Ag₂Ca₂SrGe₂ [#166] by r²SCAN -> sunlight absorbed by an opaque piece 57 %, daylight through a 10 nm film 19 %, width of hyperbolic range 0.00 eV, mean interband ε2 from 800 to 2500 nm 5.4
Ti2ZnC [P63/mmc] by r²SCAN -> colour CIELAB (L*) 69, colour CIELAB (a*) 10, colour CIELAB (b*) -10, colour CIELAB (C*) 14